crystal; space group; theory; result
K₂BaPbBi₂; No. 26; r²SCAN+rVV10; "average QTAIM charge of K 0.73 e; average QTAIM charge of Ba 1.25 e; average QTAIM charge of Pb -0.08 e; average QTAIM charge of Bi -1.31 e"
Tl₂PaU₂Se₆; No. 12; r²SCAN+rVV10 shifted to the HSE06 gap; "calculated absorption threshold measured from the band-gap energy 0.09 eV; direct-transition absorption onset at α = 10 × 10⁴ cm⁻¹ 1.22 eV; direct absorption coefficient at 589 nm 8.3 per μm; ideal solar cell efficiency for a 0.5 μm thick absorber with direct absorption only 30.0 %"
AgTe2O6; P-31m; DFT-r2SCAN; DOS at EF with SOC 0.16 per eV per atom
NaTl₂YF₆; No. 12; DFT-r2SCAN; "average QTAIM charge of Na 0.91 e; average QTAIM charge of Tl 0.87 e; average QTAIM charge of Y 2.36 e; average QTAIM charge of F -0.83 e"